According to MACE-MPA-0+D3(BJ) (machine-learned potential), a neutral I-on-Te antisite in HfTeHI [R3m] (28-atom cell, from the pure elements) has a ΔE_f of -0.55 eV.

According to r2SCAN-L, an Al_Ni[0] center in NiGa2Al [P21/m] (24-atom supercell, elemental reference states) (remark: doubtful: it includes the strain energy of another functional's geometry) has a ΔE_f of 2.32 eV.

According to PBEsol, a V_Ba[0] center (site 1 of 2) in BaO2 (barium dioxide) [Cmce] (in the oxygen-rich limit, using a cell of 24 atoms) has a ΔE_f of 0.86 eV.

At the N12 level, a Ni_Au[0] center in NiAu2Zn [P4/mmm] (32-atom supercell, elemental reference states) (remark: doubtful: it includes the strain energy of another functional's geometry) shows a ΔE_f of 0.20 eV.

At the TM level, a neutral Mn vacancy in HfNbMnCo [F-43m] (32-atom cell, from the pure elements) (remark: doubtful: it includes the strain energy of another functional's geometry) shows a ΔE_f of 1.38 eV.

According to BEEF-vdW, a V_Ti[0] center in Sr3Ti2AlO9 [P-3m1] (45-atom supercell, elemental reference states) (remark: doubtful: it includes the strain energy of another functional's geometry) has a ΔE_f of 15.18 eV.

At the PET-OMat-S (machine-learned potential) level, a Ni_Ga[0] center in FeCoNiGa [I-4m2] (32-atom supercell, elemental reference states) shows a ΔE_f of 0.72 eV.

According to MACE-MPA-0 (machine-learned potential), a N_Ga[0] center (site 1 of 6) in Ga6N5Sb [Pm] (24-atom supercell, elemental reference states) has a ΔE_f of 2.05 eV.

According to LDA, an As_In[0] center (site 2 of 3) in In3AlN3As [P3m1] (32-atom supercell, elemental reference states) (remark: doubtful: it includes the strain energy of another functional's geometry) has a ΔE_f of 2.35 eV.

At the HSE06 level, a V_S[0] center in Sc2InS4 [I41/amd] (28-atom supercell, elemental reference states) (remark: doubtful: it includes the strain energy of another functional's geometry) shows a ΔE_f of 2.42 eV.

According to PBEsol, a Pd_Zr[0] center in Hf3Zr3PdSb2 [P31m] (27-atom supercell, elemental reference states) has a ΔE_f of 1.35 eV.

At the r2SCAN+rVV10 level, a V_Zn[0] center (site 2 of 3) in Pd4AuZn5 [P4/mmm] (40-atom supercell, elemental reference states) (remark: doubtful: it includes the strain energy of another functional's geometry) shows a ΔE_f of 1.19 eV.

According to PBEsol, a neutral S vacancy (next to 4 Pb and 2 Sn) in Pb3SnS4 [P-1] (32-atom cell, from the pure elements) (remark: doubtful) has a ΔE_f of 1.88 eV.

At the PET-OMat-S (machine-learned potential) level, a V_K[0] center in RbKPb2As2 [P3m1] (24-atom supercell, elemental reference states) shows a ΔE_f of 1.43 eV.

At the PBEsol level, a Si_Ga[0] center in Y3NiGa3Si2 [P31m] (27-atom supercell, elemental reference states) shows a ΔE_f of 0.20 eV.

According to vdW-DF2, a V_Se[0] center in YInSe2 [R-3m] (28-atom supercell, elemental reference states) (remark: doubtful: it includes the strain energy of another functional's geometry) has a ΔE_f of 3.89 eV.

According to r2SCAN+SOC, an Y_Ca[0] center (8-fold site) in Ca3YPt4 [I4/mmm] (32-atom supercell, elemental reference states) (remark: doubtful: it includes the strain energy of another functional's geometry) has a ΔE_f of -1.11 eV.

At the PET-MAD-S 1.6 (machine-learned potential) level, a N_i[0] center in PdZn3 [C2/m] (in the palladium-rich limit, using a cell of 32 atoms) shows a ΔE_f of 1.56 eV.

According to MACE-MPA-0 (machine-learned potential), a neutral Mg vacancy in Mg2NiAl3 [P63/mmc] (36-atom cell, from the pure elements) has a ΔE_f of 1.15 eV.

According to TM, a Ga_i[0] center in Ga2Al2P3As [Pm] (32-atom supercell, elemental reference states) (remark: doubtful: it includes the strain energy of another functional's geometry) has a ΔE_f of 2.93 eV.

According to r²SCAN, a neutral Ga-on-Y antisite in Y2IrNi3Ga4 [P-4m2] (30-atom cell, from the pure elements) (remark: doubtful: it includes the strain energy of another functional's geometry) has a ΔE_f of 3.12 eV.

According to SevenNet-l3i5 (machine-learned potential), a V_Cd[0] center (site 4 of 6) in Cd6ZnS4Se3 [R3m] (42-atom supercell, elemental reference states) has a ΔE_f of 3.31 eV.

According to HSE06, a Mn_Zn[0] center in MnAgZn [P4/nmm] (24-atom supercell, elemental reference states) (remark: doubtful: it includes the strain energy of another functional's geometry) has a ΔE_f of -11.57 eV.

According to HSE06, a neutral N interstitial in In3Ga2N5 [R3m] (30-atom cell, from the pure elements) (remark: doubtful: it includes the strain energy of another functional's geometry) has a ΔE_f of 3.36 eV.

According to HSE06, a V_Cd[0] center (next to 4 S) in Cd3Zn2S3Te2 [I-4m2] (30-atom supercell, elemental reference states) (remark: doubtful: it includes the strain energy of another functional's geometry) has a ΔE_f of 4.23 eV.

At the PBEsol level, a Cu_Au[0] center in AuCu3Sn4 [P-3m1] (48-atom supercell, elemental reference states) shows a ΔE_f of 0.44 eV.

At the PBEsol level, a Sn_Ge[0] center (site 3 of 3) in SnGe3S2Se2 [R3m] (32-atom supercell, elemental reference states) shows a ΔE_f of -0.25 eV.

According to r²SCAN, a V_Pb[0] center in Zr5Pb3Te [P63/mcm] (36-atom supercell, elemental reference states) has a ΔE_f of 3.49 eV.

According to HSE06, a V_Ta[0] center (site 2 of 3) in Ta3Nb3W2C4 [P3m1] (48-atom supercell, elemental reference states) (remark: doubtful: it includes the strain energy of another functional's geometry) has a ΔE_f of 5.16 eV.

At the OFR2 level, an Ag_Te[0] center (next to 4 Ag and 2 Sb) in Ag3SbTe4 [C2/m] (24-atom supercell, elemental reference states) (remark: doubtful: it includes the strain energy of another functional's geometry) shows a ΔE_f of 0.97 eV.

At the r²SCAN level, a V_P[0] center in Y6GeP2Se3 [P-1] (36-atom supercell, elemental reference states) shows a ΔE_f of 4.48 eV.

According to PBEsol, an Ar_i[0] center in Li2BaCaP2 [P-3m1] (54-atom supercell, elemental reference states) has a ΔE_f of 2.78 eV.